DFT results

TaMnCo4 (F-43m) by r²SCAN -> wavelength of the dip in reflectivity 410 nm, reflectance at the local minimum of the reflection spectrum 51 %
Ca2Cu3Al5 (Ibam) by r²SCAN -> wavelength of the dip in reflectivity 410 nm, reflectance at the local minimum of the reflection spectrum 46 %
MgRh5Al6 (Immm) by r²SCAN -> wavelength of the dip in reflectivity 420 nm, reflectance at the local minimum of the reflection spectrum 33 %
SrNi2Sb2 (P4/nmm) by r²SCAN -> wavelength of the dip in reflectivity 440 nm, reflectance at the local minimum of the reflection spectrum 31 %
Sc3Te4 (Cmmm) by r²SCAN+rVV10 -> wavelength of the dip in reflectivity 450 nm, reflectance at the local minimum of the reflection spectrum 30 %
LaHg2 (P6/mmm) by r²SCAN -> wavelength of the dip in reflectivity 460 nm, reflectance at the local minimum of the reflection spectrum 44 %
HfCuGa2 (P4/mmm) by r²SCAN -> wavelength of the dip in reflectivity 660 nm, reflectance at the local minimum of the reflection spectrum 48 %
MgPt2Zn2Ga2 (R-3m) by r²SCAN -> wavelength of the dip in reflectivity 460 nm, reflectance at the local minimum of the reflection spectrum 43 %
SrZn2Al5 (Immm) by r²SCAN -> wavelength of the dip in reflectivity 700 nm, reflectance at the local minimum of the reflection spectrum 61 %
Sc5MgNi6 (Immm) by r²SCAN -> wavelength of the dip in reflectivity 490 nm, reflectance at the local minimum of the reflection spectrum 34 %
RuCuAl2 (P4/mmm) by r²SCAN -> wavelength of the dip in reflectivity 410 nm, reflectance at the local minimum of the reflection spectrum 36 %
Sc3Rh5B2 (P4/mbm) by r²SCAN -> wavelength of the dip in reflectivity 440 nm, reflectance at the local minimum of the reflection spectrum 39 %
Ti2Si (P6_3/mmc) by r²SCAN -> wavelength of the dip in reflectivity 400 nm, reflectance at the local minimum of the reflection spectrum 45 %
ZrIr4Sn6 (I-42m) by r²SCAN -> wavelength of the dip in reflectivity 600 nm, reflectance at the local minimum of the reflection spectrum 38 %
Mg5AgIn4 (P4/mmm) by r²SCAN -> wavelength of the dip in reflectivity 470 nm, reflectance at the local minimum of the reflection spectrum 78 %
CaYAl (P6_3/mmc) by r²SCAN -> wavelength of the dip in reflectivity 420 nm, reflectance at the local minimum of the reflection spectrum 42 %
ScPtAu2 (I-4m2) by r²SCAN -> wavelength of the dip in reflectivity 440 nm, reflectance at the local minimum of the reflection spectrum 50 %
CoZn3 (P6_3/mmc) by r²SCAN -> wavelength of the dip in reflectivity 450 nm, reflectance at the local minimum of the reflection spectrum 46 %
ZrRhCu4 (F-43m) by r²SCAN -> wavelength of the dip in reflectivity 390 nm, reflectance at the local minimum of the reflection spectrum 46 %
MgIrAs (Pnma) by r²SCAN -> wavelength of the dip in reflectivity 570 nm, reflectance at the local minimum of the reflection spectrum 39 %
BaSr2Ag2Sn2 (R-3m) by r²SCAN -> wavelength of the dip in reflectivity 410 nm, reflectance at the local minimum of the reflection spectrum 41 %
SrCaInN (Cmcm) by r²SCAN -> wavelength of the dip in reflectivity 630 nm, reflectance at the local minimum of the reflection spectrum 36 %
NiPtCuIn (F-43m) by r²SCAN -> wavelength of the dip in reflectivity 750 nm, reflectance at the local minimum of the reflection spectrum 55 %
ordered Zr0.5Ti0.5PdCuIn (P-4m2) by r²SCAN -> wavelength of the dip in reflectivity 470 nm, reflectance at the local minimum of the reflection spectrum 38 %
Ca3Pt4Ge4 (Immm) by r²SCAN -> wavelength of the dip in reflectivity 410 nm, reflectance at the local minimum of the reflection spectrum 40 %
platinum silicide (P4/nmm) by r²SCAN -> wavelength of the dip in reflectivity 450 nm, reflectance at the local minimum of the reflection spectrum 43 %
FrAmTe2 (R-3m) by r²SCAN+rVV10 -> wavelength of the dip in reflectivity 500 nm, reflectance at the local minimum of the reflection spectrum 16 %
CaAg4Ga (F-43m) by r²SCAN -> wavelength of the dip in reflectivity 400 nm, reflectance at the local minimum of the reflection spectrum 47 %
RhPdAl4 (C2/m) by r²SCAN -> wavelength of the dip in reflectivity 520 nm, reflectance at the local minimum of the reflection spectrum 47 %
TiCo2Zn (P4/mmm) by r²SCAN -> wavelength of the dip in reflectivity 500 nm, reflectance at the local minimum of the reflection spectrum 51 %
Mg3Al8 (C2/m) by r²SCAN -> wavelength of the dip in reflectivity 710 nm, reflectance at the local minimum of the reflection spectrum 81 %
Sr2AuZn (P2_1/m) by r²SCAN -> wavelength of the dip in reflectivity 410 nm, reflectance at the local minimum of the reflection spectrum 40 %